Calculated properties

Si(100)-(2×1), with one H on each dimer atom, carrying the product of Si-H* + MoO2Cl2 → Si-MoO2Cl* + HCl (with one of its O inserted into a bond of the surface), reaction MoOCl(μ-O)* + H2 → MoHCl(OH)(μ-O)*, 1.18 nm² cell / r²SCAN+rVV10 (remark: not checked against measurements; a barrierless path may exist; a spin crossing wasn't calculated; its electronic state is in doubt; the path was followed in a higher electronic state; the precursor's own reaction is doubtful) / E_a from the adsorbed state 1.11 eV / highest barrier measured from an on-path minimum 1.77 eV
low-cristobalite SiO2(101) carrying 4.9 single (non-geminal) silanols per nm², reaction O-H* + Hf(MeCp)2Me(OMe) → O-Hf(MeCp)2(OMe)* + CH4 (Hf(MeCp)2Me(OMe) = methoxo(methyl)bis(methylcyclopentadienyl)hafnium), 1.63 nm² cell / HSE06-D3(BJ)//r²SCAN+rVV10 (remark: r2SCAN+rVV10 missed its lab check on barriers) / E_a from the adsorbed state 0.95 eV / energy of the transition state with respect to the separated reactants -0.27 eV
Ge(100) (2×1) reconstructed surface with every dimer atom capped by one H, reaction Ge-H* + aniline → Ge-NHPh* + H2, 1.28 nm² cell / optB88-vdW//r²SCAN+rVV10 (remark: r2SCAN+rVV10 missed its lab check on barriers; a lower path may exist) / E_a from the adsorbed state 1.96 eV / energy of the transition state with respect to the separated reactants 1.47 eV
hydrogen-passivated Si0.5Ge0.5(100)-(2×1) surface with a single H on every dimer atom, reaction Si-H* + SiCl4 → Si-Cl* + SiHCl3, 1.22 nm² cell / HSE06-D3(BJ)//r²SCAN+rVV10 (remark: r2SCAN+rVV10 missed its lab check on barriers; one random arrangement of the alloy) / E_a from the adsorbed state 1.51 eV / energy of the transition state with respect to the separated reactants 1.03 eV
β-phase Si3N4(0001) covered by 6.0 OH and 6.0 NH per nm², reaction N-H* + Ru(C6H6)(chd) → N-Ru(C6H6)(chd·H)* (Ru(C6H6)(chd) = (benzene)(1,3-cyclohexadiene)ruthenium), 1.50 nm² cell / HSE06-D3(BJ)//r²SCAN+rVV10 (remark: r2SCAN+rVV10 missed its lab check on barriers; a higher saddle may lie on the way; a lower path may exist; a spin crossing wasn't calculated; other bonds change too; the saddle may be that of another motion; the slab has a lower form) / E_a from the adsorbed state 2.78 eV / energy of the transition state with respect to the separated reactants 1.99 eV
TiN (100), bare, reaction C4H7O* + H2 → butanal + H* at a full inhibitor layer of butanal (bound by butanal → C4H7O* + ½ H2; 5.6 per nm²), 1.78 nm² cell / rev-vdW-DF2//r²SCAN+rVV10 (remark: r2SCAN+rVV10 missed its lab check on layers' densities and losses) / E_a from the adsorbed state 0.80 eV / energy of the transition state with respect to the separated reactants 0.76 eV / E(adsorbed products) − E(separated reactants) 0.58 eV / reaction energy including product desorption, relative to the separated reactants 1.54 eV / ΔE_des (gaseous product) 0.96 eV
Cu (100), bare, reaction HfCp(NMe2)3 → Hf(NMe2)3* + C5H5* (HfCp(NMe2)3 = (cyclopentadienyl)tris(dimethylamido)hafnium), 1.01 nm² cell / r²SCAN+rVV10 (remark: this method missed its lab check on barriers; a higher saddle may lie on the way; crowded by its periodic images; the adsorbed molecule has a nearly broken bond) / E_a from the adsorbed state 0.92 eV
Mo(110), with half a layer of O in threefold hollows (2×1), reaction Hf(NEtMe)4 → C12H31HfN4* + H* (by C-H scission, on the surface's metal atoms; Hf(NEtMe)4 = tetrakis(ethylmethylamido)hafnium), 1.12 nm² cell / rev-vdW-DF2//r²SCAN+rVV10 (remark: r2SCAN+rVV10 missed its lab check on barriers; crowded by its periodic images; other bonds change too) / E_a from the adsorbed state 0.36 eV / energy of the transition state with respect to the separated reactants -1.97 eV
wurtzite CoO(0001) with 5.7 bridging OH per nm² (a model of cobalt's native oxide), carrying the product of Ru(tmm)(CO)3 → C7H5O3Ru* + H* (by C-H scission, and then H2O leaves to the gas, taking the surface's OH with it), reaction Ru(CO)3(C4H5)* + H2 → Ru(CO)2(C4H5)(H2)* + CO, 1.40 nm² cell / optB88-vdW//r²SCAN+rVV10 (remark: not checked against measurements; a lower path may exist; the precursor's own reaction is doubtful; this method nearly closes the oxide's gap) / E_a from the adsorbed state 1.31 eV / energy of the transition state with respect to the separated reactants 1.26 eV
amorphous HfO2 with 6.7 F per nm², reaction F* + Hf(MeCp)2Me(OMe) → Me* + Hf(MeCp)2F(OMe) (Hf(MeCp)2Me(OMe) = methoxo(methyl)bis(methylcyclopentadienyl)hafnium), 1.19 nm² cell / optB88-vdW//r²SCAN+rVV10 (remark: r2SCAN+rVV10 missed its lab check on barriers; a lower path may exist; one patch of a glass that a learned potential made; the slab has a lower form) / E_a from the adsorbed state 1.61 eV / energy of the transition state with respect to the separated reactants -0.42 eV
disordered RuO2 adlayer on Ru(0001) with surface OH coverage of 3.8 per nm² (model of native RuOx on Ru), reaction Ru(chd)(CO)3 → C9H7O3Ru* + H* (by C-H scission; Ru(chd)(CO)3 = tricarbonyl(1,3-cyclohexadiene)ruthenium), 1.57 nm² cell / rev-vdW-DF2//r²SCAN+rVV10 (remark: r2SCAN+rVV10 missed its lab check on barriers; a lower, reacted state exists; its electronic state is in doubt; one patch of a glass that a learned potential made) / E_a from the adsorbed state 1.06 eV
Ru (0001), bare, reaction Ir(MeCp)(chd) → Ir(MeCp)* + chd* (Ir(MeCp)(chd) = (1,3-cyclohexadiene)(methylcyclopentadienyl)iridium), 1.01 nm² cell / RPBE//r²SCAN+rVV10 (remark: r2SCAN+rVV10 missed its lab check on barriers; crowded by its periodic images; the adsorbed molecule has a nearly broken bond; the saddle covers only part of the step) / E_a from the adsorbed state 0.79 eV